According to r2SCAN+rVV10, the reaction SH* → S* + H* (decomposition of an adsorbed fragment; the group's H moves to a surface As atom that is three or more bonds from its site, and its S atom bonds to a surface Al atom that is two bonds from its site) at two bonded surface atoms (Al-SH and As-H) on otherwise clean AlAs(110) (1.36 nm² cell) (remark: the saddle covers only part of the step) has a zero-point vibrational energy correction to the activation barrier of 0.00 eV.
At the rev-vdW-DF2 level, Al(N(CH3)2)(dmap) adsorbed on Al/Cu-terminated θ-CuAl2(101) (dmap: 1-dimethylamino-2-propoxide) shows a Bader net charge Q_ads of 0.18 e, a ΔWF on adsorption, 1.88 nm² per adsorbate of -1.52 eV and an upper end of the adsorbate's harmonic vibrational spectrum of 3052 1/cm.
According to ωB97M-V/SMD//B3LYP-D4, the aqueous cleavage of the Si-Br bond of Si(SiH3)3-Br (a cluster model of silicon after a halogen's etch) by water (2 further explicit waters, in pure water, associative path) (remark: this method missed its lab check; rough, as its top isn't a saddle) has a gas-phase electronic contribution to ΔG‡ at 25 °C of -31.3 kJ mol⁻¹, an implicit solvation term in ΔG‡ (25 °C) of 8.1 kJ mol⁻¹, a zero-point correction to the Gibbs free energy barrier at 25 °C of 6.4 kJ mol⁻¹, a thermal enthalpy contribution to ΔG‡ at 25 °C of 0.6 kJ mol⁻¹ and an entropy correction (-TΔS) to the Gibbs activation energy at 25 °C of 41.6 kJ mol⁻¹.
According to RPBE//r2SCAN+rVV10, the reaction AsH3(g) + CH3* → AsH2* + CH4(g) (exchange with a surface group; the molecule's H atom bonds to the surface group's C atom, and the rest of the molecule stays on the surface) at a surface Ga atom on GaP(110) slab, otherwise clean (a neighbouring P is H-terminated, 1.25 nm² supercell) (remark: not checked against measurements) has a barrier height ΔE‡ referenced to the adsorbed reactant state of 1.13 eV, a barrier height measured from the separated reactants of 1.00 eV and a backward activation energy from the adsorbed product complex of 1.64 eV.
At the r2SCAN+rVV10 + harmonic transition-state theory on rescaled r2SCAN geometries and vibrations level, interstitial Cl diffusion in Hf (P63/mmc, #194) (fast-diffusion direction, which lies in the (001) plane, HCl/H2 atmosphere at 1 bar per gas, dilute-limit model excluding compound formation) (remark: not checked against measurements) shows a common logarithm of the permeability coefficient in atoms per metre per second at 100 °C of -11.2, a common logarithm of the permeability coefficient in atoms per metre per second at 400 °C of 1.5 and a common logarithm of the permeability coefficient in atoms per metre per second at 800 °C of 7.6.
At the RPBE//rev-vdW-DF2 level, I loss from SiClI2* to give SiClI* and I* on the Si-terminated (210) facet of HfSi (axis convention b < c < a) shows an activation energy from the adsorbed reactant of 0.06 eV.
According to r2SCAN+rVV10, the etch step (*O)SiF3 + HCl(g) + NH3(g) → *OH + NH3(g) + SiClF3(g) (HCl breaking the last Si-O back bond, with NH3 as the proton's relay; once the site has reacted with 2 HF) on noncrystalline SiO2 surface with 4.1 OH per 100 Å² (Si site with initial Si-F bond lengths of 1.56, 1.57 and 1.57 Å and Si-O of 1.60 Å, cleavage of the 1.60 Å bond, 1.45 nm² surface cell) (remark: this method missed its lab check on barriers; a barrierless path may exist; a higher saddle may lie on the way; one patch of a glass that a learned potential made; one site of one small amorphous model; the product is barely a minimum; the saddle covers only a later part of the step; the saddle covers only part of the step; the surface is metastable, as it has a lower form) has a backward barrier from the surface-bound products of 0.00 eV.
At the r2SCAN with half a core hole level, an O atom (neighbours Ga at 1.80 Å (which has 4 O), Zn at 1.93 Å (4 O), In at 2.25 Å (6 O)) in a-InGaZnO4 (cooling rate 270 K/ps) (pristine structure from quench run 4, 1 eV line broadening, absolute energy scale set by the measured peak of ZnO) (remark: not checked against measurements; a learned potential made the glass) shows a σ_peak (O K-edge absorption, 1st of 5 peaks) of 1.04 Mb, an absolute height of the 2nd of 5 peaks in the oxygen K-edge absorption spectrum of 0.89 Mb, a photoabsorption cross-section σ at the 3rd of 5 O K-edge peaks of 0.87 Mb, an O K-edge absorption cross section at the 4th of 5 peaks of 0.80 Mb and an O K-edge absorption cross section at the 5th of 5 peaks of 0.49 Mb.
According to CCSD(T)//ωB97X-D3(BJ), the gas-phase dissociative ionization e⁻ + GaF3(OMe2) → GaF2(OMe2) + F⁺ + 2 e⁻ (remark: not checked against measurements) has a 0 K thermochemical threshold energy of 23.05 eV.
At the hybrid DFT (HSE06) level, C_Si near the interface of SiO2 with the polar (0001) and (000-1) faces of 4H-SiC (5.2 Å deep in a-SiO2 on C-face 4H-SiC (000-1), interface 2, 4 O neighbours) (remark: one site in one model; a metastable level; not converged with the cell's size; this method missed its lab check; includes rebonding) shows a ΔQ (-1/-2) of 12.1 amu^½ Å.
At the TASK on r2SCAN geometries level, P63mc 4H-SiC with 6.25% Pb occupancy of the Si sublattice (3.0×10²¹ cm⁻³) (periodic supercell, dopant charge state q = 0, h site next to 4 C, undoped r2SCAN cell parameters, site point group 3m, SOC not included) (remark: not checked against measurements; another form is close in energy, and other methods may prefer it) shows a free carriers per dopant in the host bands of 0.00.
At the ωB97M-V/C-PCM//B3LYP-D4 level, H3PO4-facilitated water attack on cluster-modeled SiGe (Si(GeH3)3-OH) with Si-O bond rupture in an aqueous medium (explicit solvation by 3 further H2O, 1 mol dm⁻³ etchant, by an associative mechanism) (remark: this method missed its lab check) shows a ΔG(separated reactants → reactant complex) at 25 °C of 22.8 kJ mol⁻¹, a relative Gibbs free energy of TS1 (Si-O bond forming and 2 H transfers, 25 °C, separated reactants set to zero) of 88.4 kJ mol⁻¹, a free energy ΔG of the reaction intermediate referenced to infinitely separated reactants (adduct, 25 °C) of 83.8 kJ mol⁻¹, a G(TS2) − ΣG(isolated reactants) for Si–O bond breaking with 2 H transfers at 25 °C of 85.3 kJ mol⁻¹ and a Gibbs energy ΔG of the post-reactive complex relative to the reactants at infinite separation (25 °C) of 29.0 kJ mol⁻¹.